Q: What does DFT (r2SCAN) give for Sr8Pd5Au (space group I-4)?
A: The average volume per atom is 29.8 Å³ per atom.